Simulation summary

According to r²SCAN+U, triclinic K2Cu3Ge5O14 (space group P-1, no. 2) (remark: without scattering by spins) has a κ_L along a at 300 K (BTE, r2SCAN+U) of 1.92 W m⁻¹ K⁻¹, a b-axis lattice thermal conductivity κ_l at T = 300 K from Boltzmann transport theory at the r²SCAN+U level of 2.08 W m⁻¹ K⁻¹, a c-axis lattice thermal conductivity at 300 K from the Boltzmann transport equation with r2SCAN+U of 2.14 W m⁻¹ K⁻¹, a phonon thermal conductivity κ_ph in the direction where it is highest, from the Boltzmann equation with r2SCAN+U at 300 K of 3.16 W m⁻¹ K⁻¹ and an average κ_L at 300 K without isotope scattering (r2SCAN+U, phonon BTE) of 2.30 W m⁻¹ K⁻¹.

According to r²SCAN+U, olivine FePO4 (space group Pnma) (remark: without scattering by spins) has a κ_L along a at 300 K (BTE, r2SCAN+U) of 7.62 W m⁻¹ K⁻¹, a b-axis lattice thermal conductivity κ_l at T = 300 K from Boltzmann transport theory at the r²SCAN+U level of 7.98 W m⁻¹ K⁻¹, a c-axis lattice thermal conductivity at 300 K from the Boltzmann transport equation with r2SCAN+U of 9.38 W m⁻¹ K⁻¹, a phonon thermal conductivity κ_ph in the direction where it is highest, from the Boltzmann equation with r2SCAN+U at 300 K of 9.38 W m⁻¹ K⁻¹ and an average κ_L at 300 K without isotope scattering (r2SCAN+U, phonon BTE) of 8.36 W m⁻¹ K⁻¹.